compound	space group	system	theory	net spin moment [Bohr magnetons per atom]
KMnCl3	Pm-3m	under biaxial strain of -2% in the (111) plane	DFT-PBEsol	0.00
FePdB2	Imma	-	DFT-PBEsol	0.19